formula, case, method, remark, result
"SiO₂(101) (α-cristobalite, 4.9 single silanols/nm²)", "band of the Si-O stretch of O bonded to Ru and Si (mixed with the motion of the slab's own bonds; one mode per cell) at the reacting site after the step O-H* + Ru(EtCp)(dmpd) → O-Ru(dmpd)* + EtCpH (dmpd = 2,4-dimethylpentadienyl), cell covering 1.6 square nanometres", DFT-PBEsol, "not checked against measurements; the product may have lower forms; rough, from few k-points", IR intensity per cell summed over both in-plane directions 300 km/mol
"Si(100)-(2×1) with 0.5 ML OH and 0.5 ML H (one of each on every dimer, OH all on one side of the row)", "band of the O-H stretch of OH bonded to Si (one mode per cell) at the reacting site before the step O-H* + O-MoO2Cl* → (O)2MoO2* + HCl (earlier: MoO2Cl2 binds at O-H and loses Cl as HCl), cell covering 1.2 square nanometres", rev-vdW-DF2, not checked against measurements, I_IR per cell (E ⊥ surface) 13 km/mol
β-phase Si₃N₄ (0001) surface with areal densities of 6.0 NH₂/nm² and 6.0 NH/nm², "band of the bend of NH bonded to two Si (mixed with the antisymmetric Si-N stretch of NH bonded to two Si; the 2nd highest in wavenumber of 3 such; one mode per cell) at the reacting site after the step N-H* + HfBr4 → N-HfBr3* + HBr, cell covering 1.5 square nanometres", DFT-PBEsol, "not checked against measurements; the product may have lower forms; rough, from few k-points", IR intensity per cell summed over both in-plane directions 250 km/mol